Compound & Case & Method & Bismuth–chlorine Wiberg bond order (WBO) & Wiberg bond index (WBI) between Bi and the hydroxo ligand & Lowest Bi–H2O bond order (Wiberg) & max. WBI(Bi–OH2) \\
\hline
aqueous [BiCl(OH)(H₂O)₄]⁺ ion & pentagonal pyramidal, singlet & ωB97M-V/SMD//B3LYP-D4 with no outer waters & 0.59 & 0.72 & 0.15 & 0.23 \\